Calculated properties

When the MoAl5 (10-10) surface (P6322) (thickness t = 4.2 Å) is calculated with GGA-PBEsol, the electronic DOS in a window of about ±0.2 eV centered on the Fermi energy is 0.670 states/eV per atom. We ran GGA-PBEsol on δ-AuSn and found that its electronic DOS in a window of about ±0.2 eV centered on the Fermi energy is 0.317 states/eV per atom and its ⟨vF⟩ is 11.41 10⁵ m/s. When the NiAl3 (11-20) surface (R-3m) (thickness t = 5.6 Å) is calculated with vdW-DF-cx, the electronic DOS in a window of about ±0.2 eV centered on the Fermi energy is 0.467 states/eV per atom. We ran r²SCAN on the (110) surface of B2 RuTi (Pm-3m) (10.9 Å film) and found that its electronic DOS in a window of about ±0.2 eV centered on the Fermi energy is 0.626 states/eV per atom.